{"compound": "alpha-Al2O3", "space_group": "R-3c", "system": "Ca on Al's site, charge -1, atom: Al with 6 O at 1.90 to 1.93 Å, 2.9 Å from the defect", "method": "DFT-r2SCAN", "Bader charge of Al (ground state) [e]": 2.51, "change in the Bader charge of Al (from the perfect crystal) [e]": 0.00}